CoAl2Ni (space group Cm) by SevenNet-l3i5 (machine-learned potential) => G_H 63.64 GPa, E_Hill 170.4 GPa, Poisson's ratio (Voigt–Reuss–Hill average) 0.339, isotropic aggregate V_P 6.677 km s⁻¹, transverse sound velocity v_t of the polycrystalline aggregate 3.296 km s⁻¹, Debye temperature from elastic constants 479.1 K
tetragonal Th₂BiO₂I (space group P4mm) by MACE-MPA-0 (machine-learned potential) => G_H 36.29 GPa, E_Hill 88.81 GPa, C11 128.3 GPa, C12 70.33 GPa, C13 41.07 GPa, C33 40.24 GPa
monoclinic ordered PdNiSi₀.₅Ge₁.₅ (space group Pm) by MACE-MPA-0 (machine-learned potential) => G_H 51.72 GPa, E_Hill 136.4 GPa
tetragonal LaTiO₂Se (space group P4/mmm) by MACE-MPA-0 (machine-learned potential) => G_H 38.62 GPa, E_Hill 105.8 GPa, C11 248.1 GPa, C12 164.2 GPa, C13 48.52 GPa, C33 228.2 GPa